Simulation summary

PBEsol run on Al substituting for Sc at the coincidence interface of Al3Sc(111) with Si-terminated 3C-SiC(111), 1.16 nm² per antisite atom, 4:13 surface unit cells, rotation angle 13.9°, misfit strains of 4.1% and 4.1% taken up by SiC (remark: the same calculation in r2SCAN missed its lab check; an idealized interface, with no sites tried inside the SiC; the conductor would break within itself first; includes a transfer of charge that parted faces wouldn't have) finished: negative of the Rice–Wang embrittling potency for an antisite atom on the SiC fracture surface = -0.35 eV
r2SCAN+rVV10 run on W(110) with 8.0 F per nm² on its terrace, etch step *WO2 + *F → WO2F(g) (the W is an adatom, and takes F from the terrace), 1.13 nm² cell (remark: not checked against measurements; the open-shell product is less sure) finished: reaction energy including product desorption = 5.05 eV, E_des of the gaseous product = 5.04 eV, product desorption energy from the most stable adsorption geometry found = 5.34 eV